## orthorhombic InPt₂Sr₂ in Cmmm
r2SCAN results
crystallographic density D_x: 8.51 g/cm³
cohesive energy (E_coh): 4.30 eV per atom
Fermi-level density of states: 0.41 per eV per atom

## triclinic BiMn₄O₁₂Se₃ in P1
r2SCAN+U results
volume per atom: 12.5 Å³/atom

## orthorhombic Ni₂VNbB₂ in Pmn2₁
the learned potential PET-OMATPES, at its own relaxed structure and not DFT's results
volume V from ML-potential-only geometry optimization: 10.27 Å³/atom
formation energy of the structure optimised solely with a machine-learnt potential: -0.543 eV per atom
distance to the convex hull for the structure optimised solely with a machine-learnt potential: 67 meV atom⁻¹

## RbCr2Cl6 in Cm
r2SCAN+U+rVV10 results
volume per atom: 27.8 Å³/atom